YPtAuZn (space group R3m) | r²SCAN | DOS at the Fermi level (SOC included): 0.47 per eV per atom
Nb2Co2Pt (space group P4/mbm) | r²SCAN | DOS at the Fermi level (SOC included): 0.46 per eV per atom | cohesion energy calculated with SO coupling: 5.73 eV/atom
HfTe2 (space group R-3m) | r2SCAN+rVV10 | DOS at the Fermi level (SOC included): 0.20 per eV per atom
ZrAu4Ga2 (space group R-3m) | r²SCAN | DOS at the Fermi level (SOC included): 0.47 per eV per atom